HISS run on Si dangling bond with three N back-bonds plus an added H atom near the interface between Si3N4 and GaN(1-100), depth in a-Si3N4 = 5.0 Å, relative to interface 2 (remark: one site in one model; shallow levels aren't counted; a lower structure may be missing; a form with H as a separate proton is probably lower) finished: charge state stable throughout the band gap of GaN = 0.00 e
r2SCAN run on interstitial H near the interface of SiO2 on GaN(1-100), 2.9 Å into the amorphous SiO2 from interface 2, bonded to 1 O at charge +1, bonded to 2 Ga at charge -1 (remark: one site in one model; shallow levels aren't counted; its depth differs with its charge) finished: charge state stable throughout the band gap of GaN = 1 e